Computed values

ordered In0.5Ga0.5N (space group #31) (uniaxial strain ∥ [010]: +1%) was studied in DFT (PBE), where its energy relative to the unstrained cell equals 0.844 meV/atom and its uniaxial stress, positive in tension equals 2.065 GPa.
MgSiAs2O8 (space group #38) (uniaxial strain ∥ [010]: -2%) was studied in PET-MAD-S 1.6 (machine-learned potential), where its energy relative to the unstrained cell equals 4.260 meV/atom and its uniaxial stress, positive in tension equals -6.174 GPa.
Ti3MoCN (space group Imm2) (-3% uniaxial strain along [010]) was studied in CHGNet 0.3.0 (machine-learned potential), where its energy relative to the unstrained cell equals 8.984 meV/atom and its uniaxial stress, positive in tension equals -7.827 GPa.
Within PET-OMat-S (machine-learned potential), Cd3HgZn2S6 (space group Cm) (+2.4% uniaxial strain along [100], other dimensions held) is found to have an energy relative to the unstrained cell of 3.904 meV/atom and a uniaxial stress, positive in tension of 2.118 GPa.